First-principles data

At the r2SCAN on HSE06 geometries level, Ru on Hf's site in monoclinic HfO2 (P21/c) (charge 0, spin 1, about C1 symmetry, nucleus: Ru with 6 O at 1.92 to 2.19 Å, part of the defect and with the most spin) shows a local spin population from Voronoi analysis of 1.519 electrons. At the HSE06-D3//r2SCAN+rVV10 level, AlMe2Cl adsorbed on amorphous InGaZnO4 with 6.9 OH per nm² (undissociated, 0.86 molecules/nm²) (remark: not checked against measurements; one small patch, and a learned potential made the glass; the surface is metastable, as it has a lower form; a bond of the surface opens) shows an E_ads (vs. ½ [AlMe2Cl]2) of -1.64 eV. At the rev-vdW-DF2//r2SCAN+rVV10 level, HfI4 adsorbed on a full inhibitor layer of trimethoxy(propyl)silane (bound by Si(nPr)(OMe)3 → SiC6H15O3* + ½ H2; 1.9 per nm²) on clean Ru(0001) surface (surface cell area 1.57 nm²) (remark: not checked against measurements) shows an energy of molecular adsorption, with negative values meaning bound of -0.61 eV. According to rev-vdW-DF2, iridium tetrafluoride (Fdd2) (remark: open d shells are described poorly without a U) has an ω_max (no LO–TO splitting) of 646 cm-1, a ZPE of 0.056 eV per atom and a S_vib at 298 K per mole of formula units of 122.3 J/(mol K). According to r2SCAN+rVV10, CoCp2 adsorbed on bare Si(100), with buckled dimers (p(2×2)) (undissociated, 0.85 molecules/nm²) (remark: partly dissociated, with a bond stretched by over 18%) has a net Bader charge of the adsorbate of -0.64 e, an E_vac(after adsorption) − E_vac(before adsorption) of -0.96 eV and an absolute value of the Hirshfeld magnetic moment on the adsorbate of 1.01 μB. According to r2SCAN on r2SCAN+rVV10 geometries, reacted HCOOH (turned into C2H5O2 (with CH3 from the slab, on Si)) on amorphous SiO2 with 2.1 OSiMe3 and 2.1 OH per nm² (adsorbate coverage of 0.69 per nm²) (remark: one small patch, and a learned potential made the glass; the surface is metastable, as it has a lower form; other products may be lower) has a ΔE_vac relative to the adsorbate-free surface of 0.34 eV. At the r2SCAN-D4/SMD//B3LYP-D4 with no outer waters and a literature proton hydration energy level, the aqueous equilibrium [Ni(NH3)(H2O)5]²⁺ ⇌ [Ni(NH3)(OH)(H2O)4]⁺ + H⁺ (remark: the same calculation in ωB97M-V/SMD missed its lab check; the method's mean absolute error on like measurements is 4.0 log units) shows a pKa (25 °C) of 11.9. According to transition-state theory on rev-vdW-DF2//r2SCAN+rVV10, the reaction SiMe2(NMe2)2 → C6H17N2Si* + H* (by C-H scission; SiMe2(NMe2)2 = bis(dimethylamino)dimethylsilane) on clean W(110) surface (surface cell area 1.13 nm², p = 10 Pa) (remark: this method missed its lab check on sticking probabilities; assumes that the H is carried off; with estimated vibrations) has a base-10 logarithm of the per-site net rate in s⁻¹ at 150 °C, assuming no competing reactions of 4.3, a base-10 logarithm of the per-site net rate in s⁻¹ at 250 °C, assuming no competing reactions of 4.3, a base-10 logarithm of the per-site net rate in s⁻¹ at 350 °C, assuming no competing reactions of 4.2 and a base-10 logarithm of the per-site net rate in s⁻¹ at 450 °C, assuming no competing reactions of 4.2.